Simulation summary

HSE06+D3 run on Bi2Sb4SeTe8 (space group Cm) finished: calculated direct gap E_g,dir = 0.635 eV